First-principles data

Formula & System & Theory & Remark & Result \\
\hline
a-In–Ga–Zn–O with cation ratio In:Ga:Zn = 3:2:1 & In atom (bonded to 6 O at 2.09 to 2.28 Å), undefected host, quenched structure no. 8 & r²SCAN & such values missed their lab check, which had only other elements; a learned potential made the glass & quadrupole coupling C_Q of ¹¹⁵In -195 MHz; field-gradient asymmetry η 0.55 \\
amorphous indium-gallium oxide (2:1 In:Ga) & In atom (neighbours O at 2.12, 2.18, 2.19, 2.24 and 2.37 Å; H at 1.79 Å; nearest metal In at 3.20 Å; 1.79 Å from the defect) at an O vacancy holding one H (charge -1; as H on metal; the missing O was bonded to 2 In and 1 Ga; nearest metals Ga at 1.6 Å, In at 1.9 Å, In at 2.4 Å, In at 3.1 Å and Ga at 3.1 Å) & LAK on r2SCAN geometries & such values missed their lab check, which had only other elements; a learned potential made the glass; metals trap two of the electrons, and in HSE06 such forms are almost never as stable as charge +1 & quadrupole coupling C_Q of ¹¹⁵In -244 MHz; field-gradient asymmetry η 0.41 \\
amorphous indium-zinc oxide (1:1 In:Zn) & In atom (bonded to 6 O; 2.72 Å from the defect) at an O vacancy holding two H (charge +2; as one H on metal and a hydroxyl; the missing O was bonded to 3 In and 1 Zn; nearest metals Zn at 1.8 Å, In at 2.2 Å, In at 2.3 Å, In at 2.8 Å and In at 3.0 Å) & HSE06 on r2SCAN geometries & such values missed their lab check, which had only other elements; a learned potential made the glass & quadrupole coupling C_Q of ¹¹⁵In -180 MHz \\
amorphous In-Ga-Zn oxide (In:Ga:Zn = 1:2:1) & In atom (neighbours O at 2.05, 2.17, 2.26 and 2.31 Å; H at 1.75 Å; nearest metal Ga at 2.92 Å; 1.75 Å from the defect) at an O vacancy holding one H (charge -1; as H on metal; the missing O was bonded to 2 In and 1 Ga; nearest metals Zn at 1.6 Å, Ga at 1.7 Å, In at 2.3 Å, In at 2.5 Å and In at 3.7 Å) & r²SCAN & such values missed their lab check, which had only other elements; a learned potential made the glass; metals trap two of the electrons, and in HSE06 such forms are almost never as stable as charge +1 & quadrupole coupling C_Q of ¹¹⁵In -413 MHz; field-gradient asymmetry η 0.70 \\